DFT results

Within GGA-PBEsol, trigonal GaB2NSb2 [P3m1] (remark: without LO-TO splitting) is found to have an ω_max(Γ) of 880 cm-1. Within HSE, trigonal HgMn2Mg3S6 [P3m1] (remark: not the ground state; without LO-TO splitting) is found to have an ω_max(Γ) of 397 cm-1. Within PET-MAD-S 1.6 (machine-learned potential), Mo4AlSiN2 [P-6m2] (remark: without LO-TO splitting) is found to have an ω_max(Γ) of 574 cm-1. Within r²SCAN, tetragonal CrLu2O6 [I-42m] (+3% [110]/[001] shear strain) (remark: without LO-TO splitting) is found to have an ω_max(Γ) of 981 cm-1.